Computed values

MgRh<sub>2</sub>PtB [P4/mmm] | HSE12s | density of states within about 0.4 eV of the Fermi level: 0.455 states/eV per atom
Lu<sub>4</sub>Se<sub>3</sub>S [Pm-3m], neutral vacancy on the Lu sublattice (next to 6 Se), periodic cell with 32 atoms | r²SCAN+D4 | density of states within about 0.4 eV of the Fermi level: 0.408 states/eV per atom
Hf<sub>6</sub>NO [P-31c] | HSE06 | density of states within about 0.4 eV of the Fermi level: 0.369 states/eV per atom
Ta<sub>4</sub>NiAl [P4/mcc], substitutional Sn impurity at the Al site, 1/4 substitution | r2SCAN | density of states within about 0.4 eV of the Fermi level: 0.668 states/eV per atom
SrAgIn<sub>2</sub>Sn [I4mm], neutral Sn antisite on the In site, periodic cell with 25 atoms | PBEsol | density of states within about 0.4 eV of the Fermi level: 0.275 states/eV per atom
gamma′-TaCo<sub>3</sub>, substitutional Hf impurity at the Co site, 1/24 substitution | mBEEF | density of states within about 0.4 eV of the Fermi level: 0.700 states/eV per atom
TiV [P4/nmm], Nb substituting for Ti, 1 in 16 | PBEsol | density of states within about 0.4 eV of the Fermi level: 1.550 states/eV per atom
Zr3CoGe2 [Pnma] | OFR2 | density of states within about 0.4 eV of the Fermi level: 0.701 states/eV per atom
La<sub>3</sub>Pt<sub>2</sub> [R-3], neutral vacancy on the La sublattice (10-fold site), periodic cell with 30 atoms | PBEsol (remark: doubtful: a label or description may not fit the structure that was computed) | density of states within about 0.4 eV of the Fermi level: 0.895 states/eV per atom
RhCu<sub>2</sub>Al<sub>3</sub> [P-3m1], neutral vacancy on the Al sublattice (8-fold site), periodic cell with 36 atoms | r2SCAN | density of states within about 0.4 eV of the Fermi level: 0.250 states/eV per atom
In<sub>2</sub>Se [P-3m1], substitutional Cd impurity at the In site, 1/18 substitution | r2SCAN (remark: doubtful) | density of states within about 0.4 eV of the Fermi level: 0.261 states/eV per atom
Zr<sub>2</sub>C [P-3m1] | mBEEF | density of states within about 0.4 eV of the Fermi level: 0.743 states/eV per atom
PtPd6Cu [P4/mmm] | r²SCAN+SOC | density of states within about 0.4 eV of the Fermi level: 1.354 states/eV per atom
FeAlSi [I4mm], Zn substituting for Al, 1 in 9 | r2SCAN | density of states within about 0.4 eV of the Fermi level: 0.138 states/eV per atom | spin polarisation near the Fermi level: 96.88 % | net spin moment of the cell: 8 μB | largest spin moment on one atom: 1.147 μB
Ta<sub>2</sub>IrGa<sub>3</sub> [P6<sub>3</sub>/mmc] | HSEsol | density of states within about 0.4 eV of the Fermi level: 0.388 states/eV per atom
La<sub>4</sub>Zn<sub>4</sub>Si<sub>3</sub>Ge [Imm2] | PBEsol | density of states within about 0.4 eV of the Fermi level: 0.616 states/eV per atom | shear modulus (Hill average): 60.57 GPa | Young's modulus (Hill average): 146.2 GPa | highest zone-centre vibration of the computed cell: 338.4 cm⁻¹ | energy of mixing from LaZnSi and LaZnGe in the P63/mmc structure: -0.088 meV/atom | Poisson's ratio (Hill average): 0.207
delta′-Ti<sub>2</sub>N, substitutional Cd impurity at the Ti site, 1/20 substitution | PBEsol | density of states within about 0.4 eV of the Fermi level: 0.530 states/eV per atom
theta-Al<sub>2</sub>Cu [I4/mcm], substitutional Ir impurity at the Cu site, Ir doping level: 12.5% | r2SCAN | density of states within about 0.4 eV of the Fermi level: 0.329 states/eV per atom
Pt<sub>2</sub>AgSn<sub>4</sub> [R-3m], neutral interstitial O atom, periodic cell with 28 atoms | PBEsol | density of states within about 0.4 eV of the Fermi level: 0.325 states/eV per atom
Zr<sub>3</sub>VN<sub>4</sub> [R-3m], substitutional Co impurity at the vanadium site, 1/4 substitution | PBEsol (remark: doubtful) | density of states within about 0.4 eV of the Fermi level: 0.445 states/eV per atom | net spin moment of the cell: 4.845 μB | largest spin moment on one atom: 2.075 μB
Hf2Se3Te [P3m1], As substituting for Te (site 1 of 2), 1 in 8 | optB88-vdW | density of states within about 0.4 eV of the Fermi level: 0.166 states/eV per atom
La<sub>2</sub>Pd<sub>5</sub>Zn<sub>2</sub> [P4/mmm], substitutional Ba impurity at the La site (16-fold site), 1/8 substitution | r²SCAN+SOC | density of states within about 0.4 eV of the Fermi level: 0.396 states/eV per atom
Co<sub>8</sub>LiZn<sub>3</sub>Ge<sub>4</sub> [I4/mmm] | PBEsol | density of states within about 0.4 eV of the Fermi level: 0.542 states/eV per atom | shear modulus (Hill average): 79.35 GPa | Young's modulus (Hill average): 207.1 GPa | highest zone-centre vibration of the computed cell: 459.4 cm⁻¹ | energy of mixing from Co2ZnGe and Co2LiGe in the P4/mmm structure: -29.75 meV/atom | Poisson's ratio (Hill average): 0.305
Mg<sub>2</sub>ZrPb [P4/mmm] | LDA | density of states within about 0.4 eV of the Fermi level: 0.506 states/eV per atom
Ta<sub>4</sub>W<sub>3</sub> [R-3m], substitutional vanadium impurity at the Ta site (next to 5 Ta and 3 W), 1/16 substitution | r2SCAN | density of states within about 0.4 eV of the Fermi level: 0.817 states/eV per atom
Pt<sub>4</sub>Ag [R-3m] | r2SCAN | density of states within about 0.4 eV of the Fermi level: 1.154 states/eV per atom
AgAl<sub>4</sub> [C2/m], substitutional Ge impurity at the Al site, 1/24 substitution | HSE06 | density of states within about 0.4 eV of the Fermi level: 0.310 states/eV per atom
full-Heusler MnCo<sub>2</sub>Sn, substitutional Cu impurity at the Co site, 1/16 substitution | PBEsol | density of states within about 0.4 eV of the Fermi level: 0.494 states/eV per atom | spin polarisation near the Fermi level: 29.10 % | largest spin moment on one atom: 3.188 μB
La<sub>2</sub>PdAl<sub>2</sub> [C2/m], substitutional Ga impurity at the Al site (4-fold site), 1/12 substitution | r²SCAN+rVV10 | density of states within about 0.4 eV of the Fermi level: 0.703 states/eV per atom
Ca<sub>2</sub>Ir<sub>3</sub>ZnGa<sub>4</sub> [P-4m2] | r2SCAN | density of states within about 0.4 eV of the Fermi level: 0.433 states/eV per atom
Rh<sub>2</sub>NiAl<sub>4</sub> [R-3m] | HSE03 | density of states within about 0.4 eV of the Fermi level: 0.265 states/eV per atom
ZrPdTe4 [P-3m1] | PBEsol+SOC | density of states within about 0.4 eV of the Fermi level: 0.487 states/eV per atom